Simulation summary

| Compound | Space group | Case | Functional | Remark | Binding energy of interstitial oxygen to the vacancy excluding ZPE (positive for attraction) [eV] | E_b(O–vacancy) for interstitial O (positive = bound, incl. r²SCAN ZPE) [eV] |
|---|---|---|---|---|---|---|
| NbSi2 | P6222 | O trapped at a vacancy of Si, O next to 1 Si | r²SCAN+rVV10 on rescaled r²SCAN geometries | not checked against measurements | 1.68 | 1.70 |
| Mo2C | Pbcn, orthorhombic | O trapped at a vacancy of C, O coordinated by 6 Mo | RPBE on rescaled r²SCAN geometries | not checked against measurements; the lowest interstitial has a host atom off its site, which may take a high barrier to reach; in the undisturbed crystal it would dissolve less, bind to vacancies more strongly and perhaps move faster | 1.26 | 1.30 |